NaLiBeF4 [Pnma]; DFT-r2SCAN; bulk modulus 48 GPa
Li2Ca2Cu3Zn12 [R-3m]; DFT-r2SCAN; bulk modulus 79 GPa
LaCrOS2 [Pnma]; DFT-r2SCAN; bulk modulus 97 GPa
Mn2HF3 [P2/m]; r²SCAN+U; bulk modulus 77 GPa